A neutral C vacancy (site 2 of 3) in Ti4VAl2C3 (R3m) (40-atom cell, from the pure elements) was studied in SevenNet-0 (machine-learned potential), where its formation energy equals 2.02 eV.

Within DFT-PBEsol, a neutral Sr vacancy (site 5 of 5) in Sr14CaMg (P4/mmm) (32-atom cell, from the pure elements) is found to have a formation energy of 1.01 eV.

A neutral tantalum vacancy (Vac_Ta) in Rh₂Ta₃V₃ (R32, #155) (32-atom cell, μ_i = μ_i(pure element)) was studied in PET-MAD-S 1.6 (machine-learned potential), where its formation energy equals 3.47 eV.

Within DFT-PBEsol, a neutral selenium-on-copper antisite (Se_Cu) (next to 1 Cu, 2 S, 2 Se and 2 Zr) in Cu₂SSeTeZr (P1̄, #2) (24-atom cell, μ_i = μ_i(pure element)) is found to have a formation energy of 1.43 eV.